Calculated properties

We ran rev-vdW-DF2 on CH₄ adsorbed on the Si-terminated (111) face of CoSi₂ after preadsorption of 5.4 CH₃ species per nm² (1.12 nm² cell) (remark: the surface itself rearranges) and found that its C–H bond length in the adsorbate is 1.10 Å.

We ran r2SCAN with a full core hole on an O atom (neighbours Ga at 1.79 Å (which has 4 O), Zn at 1.93 Å (4 O), Zn at 1.97 Å (4 O)) in amorphous Ga-Zn mixed oxide with a molar Ga-to-Zn ratio of 1:2 (defect-free, quenched sample 3, 1 eV broadening, energy scale calibrated to ZnO's measured peak) (remark: such values missed their lab check; a learned potential made the glass) and found that its onset energy of the oxygen K-edge NEXAFS spectrum at the 0.25 Mb level is 532.09 eV, its normalized first moment of the O K-edge XAS spectrum over 528–548 eV is 538.41 eV, its location of the 1st of 2 maxima in the O K-edge absorption cross-section is 535.3 eV and its absorption peak position E_peak at the O K edge (peak 2 of 2) is 536.8 eV.

When the first intermediate in the aqueous cleavage of the Si-N bond of SiF3-N(SiH3)2 (a cluster model of silicon nitride) by HF2⁻ (6 further explicit waters, etchant at 1 mol/L, associative path; at this point: adduct) is calculated with B3LYP-D4/C-PCM, the Si(central)–N(leaving) bond length is 1.731 Å.

We ran HSE06 on r2SCAN geometries on Zn interstitial at the Al-core 90° Shockley partial dislocation in cubic aluminium arsenide [F4̄3m] (Burgers vector 1/6⟨112⟩, line along ⟨110⟩, glide plane (111), core structure: glide set, with the double-period reconstruction, one defect per 16.1 Å of line) (remark: the same calculation in r2SCAN missed its lab check in Si; includes the potential of a charged line, which depends on the cell) and found that its dislocation binding energy of the defect with charge +2, positive if attractive is 1.60 eV.